compound	symmetry	system	functional	result
Y2Ni3ZnGe4	P-4m2	8 GPa	DFT-r2SCAN	near-Fermi-level density of states (DOS, window half-width ≈ 0.2 eV) 0.319 states/eV per atom
Ti3VCo4	P4/mmm	-	EV93	near-Fermi-level density of states (DOS, window half-width ≈ 0.2 eV) 0.777 states/eV per atom; spin polarization ratio near the Fermi energy 67.11 %; largest single-site spin moment (m_max) 1.209 μ_B
In5Ga3S8	Pm	-	DFT-PBEsol	average volume per atom 21.7 Å^3/atom
SrMoPO2	P4/mmm	at 4 GPa	MS2	near-Fermi-level density of states (DOS, window half-width ≈ 0.2 eV) 0.304 states/eV per atom
CaIn2As2	P63/mmc	-	GW (G0W0@r2SCAN)	theoretical E_gap 0.59 eV
CH4N2S	P21212	-	HSE12s+SOC	electron effective mass 1.15 m_e
K2CdSiTe4	I-42m	+1% biaxial strain in the (110) plane	DFT-PBEsol	average volume per atom 32.3 Å^3/atom
YAlCO	R-3m	-	DFT-HSE06	theoretical direct band gap 1.978 eV; harmonic average of the effective mass of holes over crystal directions 0.392 m_e
BaAu	Pnma	-	BEEF-vdW	near-Fermi-level density of states (DOS, window half-width ≈ 0.2 eV) 0.662 states/eV per atom
FePt5	P4/mmm	-	BEEF-vdW	average volume per atom 15.4 Å^3/atom
MgTiTe2	P63/mmc	-	PET-OMat-S (machine-learned potential)	average volume per atom 24.1 Å^3/atom
In2GeTe	I-42d	-	DFT-r2SCAN	a 6.395 Å; c 12.82 Å; density ρ 5.447 g/cm³; mean NN distance 2.699 Å
Ta2Re	I4/mmm	on the lattice of Ta2Cr	AM05	near-Fermi-level density of states (DOS, window half-width ≈ 0.2 eV) 0.334 states/eV per atom; mean carrier speed at the Fermi energy 8.145 10⁵ m/s
ZrNbGaC	P3m1	P3m1 atomic arrangement with 33% mixed pairs	DFT-PBEsol	average volume per atom 15.2 Å^3/atom
SrAu2Ga2	P4/nmm	2 GPa	DFT (LDA)	near-Fermi-level density of states (DOS, window half-width ≈ 0.2 eV) 0.425 states/eV per atom
HfTaTi2O8	C2/m	-	DFT-r2SCAN	near-Fermi-level density of states (DOS, window half-width ≈ 0.4 eV) 0.240 states/eV per atom; spin polarization ratio near the Fermi energy 80.08 %; largest single-site spin moment (m_max) 0.431 μ_B
Ba2BiTaO6	C2/m	-	DFT-r2SCAN	median ħω of optical transitions 7.082 eV
ScIr2Cd	Fm-3m	-	MS2	near-Fermi-level density of states (DOS, window half-width ≈ 0.2 eV) 0.510 states/eV per atom; mean carrier speed at the Fermi energy 6.140 10⁵ m/s
Al4ZrTi2O12	R-3	-	DFT-r2SCAN	average volume per atom 9.8 Å^3/atom
Zr4Hg	C2/m	-	DFT-PBEsol	near-Fermi-level density of states (DOS, window half-width ≈ 0.2 eV) 1.050 states/eV per atom
MgBeSe2	I-42d	-	BEEF-vdW	average volume per atom 21.9 Å^3/atom
antiperovskite Ca3SnO	-	under biaxial strain of +1.5% in the (110) plane	PBEsol+D3(BJ)	theoretical E_gap 0.00 eV
Y3CoAl3Si2	P-62m	+3% shear strain between [0001] and [1-100]	N12	near-Fermi-level density of states (DOS, window half-width ≈ 0.2 eV) 0.286 states/eV per atom; strain energy 6.127 meV/atom; shear stress component 3.625 GPa
Pd2NiIn	P4/mmm	in the Pd2AuIn lattice	DFT-HSE06	near-Fermi-level density of states (DOS, window half-width ≈ 0.2 eV) 0.543 states/eV per atom; spin polarization ratio near the Fermi energy -64.71 %; polycrystalline shear modulus in the Voigt-Reuss-Hill approximation 39.43 GPa; aggregate Young's modulus Y (VRH) 103.6 GPa; stiffness matrix element C11 142.3 GPa; stiffness matrix element C12 60.67 GPa
Mg3MoN4	Pmn21	under biaxial strain of +1.5% in the (010) plane	DSH	theoretical direct band gap 5.146 eV
CoGaB2O6	R-3	AFM stacking of FM (0001) layers	DFT-r2SCAN	theoretical E_gap 0.00 eV
Pb2Se3	R-3c	+1% biaxial strain in (0001), no Poisson relaxation	TM	near-Fermi-level density of states (DOS, window half-width ≈ 0.2 eV) 0.881 states/eV per atom
CsTaAs2O8	C2/m	under biaxial strain of +1% in the (010) plane	DFT-HSE06	average volume per atom 18.9 Å^3/atom
HfTiV2N4	Pmm2	under uniaxial strain of +1.6% in the [001] direction	AM05	near-Fermi-level density of states (DOS, window half-width ≈ 0.2 eV) 0.617 states/eV per atom
orthorhombic Ti3Sn	-	-4.5% biaxial strain in (001), no Poisson relaxation	AM05	near-Fermi-level density of states (DOS, window half-width ≈ 0.2 eV) 0.862 states/eV per atom; strain energy 75.45 meV/atom; average in-plane stress (σxx + σyy)/2 (tensile > 0) -16.66 GPa
C5H10N2O7P2	P-1	2 GPa	r2SCAN+D3(BJ)	theoretical direct band gap 5.125 eV
CrPt5P	P4/mmm	spins 120° spiral	DFT-PBEsol	theoretical E_gap 0.00 eV